Computed values

When MoOCl4 adsorbed on a full inhibitor layer of acetic acid (bound by AcOH → C2H3O* + O* + ½ H2; 3.9 per nm²), less one molecule per cell, on bare Mo(110) (1.54 nm² cell, gas at 10 Pa) is calculated with transition-state theory on optB88-vdW//r2SCAN+rVV10 (remark: not checked against measurements; with estimated vibrations), the common logarithm of the fraction of sites occupied by the intact molecule at equilibrium at 400 °C, disregarding reactions is 0.0.
We ran transition-state theory on rev-vdW-DF2//r2SCAN+rVV10 on MoCl5 adsorbed on a full inhibitor layer of acetic acid (bound by AcOH → C2H3O2* + ½ H2; 7.4 per nm²), less one molecule per cell, on pristine W(110) (1.48 nm² surface unit cell, gas-phase pressure of 10 Pa) (remark: not checked against measurements; each molecule is taken to wait as the bound ion; the adsorbed precursor is ionized, so this holds only at about one per cell; with estimated vibrations) and found that its common logarithm of the fraction of sites occupied by the intact molecule at equilibrium at 400 °C, disregarding reactions is -1.4.
When 2,2,6,6-tetramethyl-3,5-heptanedione (enol) adsorbed on amorphous HfO2 with 6.7×10¹⁴ OH/cm² (2.39 nm² surface unit cell, gas-phase pressure of 10 Pa) is calculated with transition-state theory on optB88-vdW//r2SCAN+rVV10 (remark: not checked against measurements; one patch of a glass that a learned potential made), the common logarithm of the fraction of sites occupied by the intact molecule at equilibrium at 250 °C, disregarding reactions is 0.0.
When MoO2Br2 adsorbed on amorphous SiO2 with 4.1×10¹⁴ OH/cm² (1.45 nm² surface unit cell, gas-phase pressure of 10 Pa) is calculated with transition-state theory on r2SCAN+rVV10 (remark: not checked against measurements; one patch of a glass that a learned potential made; the slab has a lower form), the common logarithm of the fraction of sites occupied by the intact molecule at equilibrium at 250 °C, disregarding reactions is -6.1.
When MoO2Cl2 adsorbed on a full inhibitor layer of butylamine (bound by BuNH2 + OH* → C4H10N* + H2O; 3.6 per nm²) on amorphous Al2O3 with 7.2×10¹⁴ OH/cm² (1.11 nm² surface unit cell, gas-phase pressure of 10 Pa) is calculated with transition-state theory on r2SCAN+rVV10 (remark: not checked against measurements; one patch of a glass that a learned potential made; the slab has a lower form; with estimated vibrations), the common logarithm of the fraction of sites occupied by the intact molecule at equilibrium at 400 °C, disregarding reactions is -6.4.
We ran transition-state theory on rev-vdW-DF2//r2SCAN+rVV10 on bis(cyclopentadienyl)ruthenium adsorbed on a full inhibitor layer of acetylacetone (enol) (bound by Hacac → C5H7O2* + ½ H2; 3.4 per nm²), less one molecule per cell, on TiN (100), bare (1.78 nm² surface unit cell, gas-phase pressure of 10 Pa) (remark: not checked against measurements; with estimated vibrations) and found that its common logarithm of the fraction of sites occupied by the intact molecule at equilibrium at 250 °C, disregarding reactions is -8.6.
When Si2H6 adsorbed on non-crystalline Si3N4 with 4.3 surface NH2 and 4.3 surface NH per square nanometer (1.16 nm² surface unit cell, gas-phase pressure of 10 Pa) is calculated with transition-state theory on HSE06-D3(BJ)//r2SCAN+rVV10 (remark: not checked against measurements; one patch of a glass that a learned potential made; the slab has a lower form), the common logarithm of the fraction of sites occupied by the intact molecule at equilibrium at 250 °C, disregarding reactions is -6.2.
We ran transition-state theory on optB88-vdW//r2SCAN+rVV10 on bis(ethylcyclopentadienyl)ruthenium adsorbed on a full inhibitor layer of butanethiol (bound by BuSH → C4H9S* + ½ H2; 5.7 per nm²) on pristine Ru(0001) (1.57 nm² surface unit cell, gas-phase pressure of 10 Pa) (remark: not checked against measurements; with estimated vibrations) and found that its common logarithm of the fraction of sites occupied by the intact molecule at equilibrium at 250 °C, disregarding reactions is -8.0.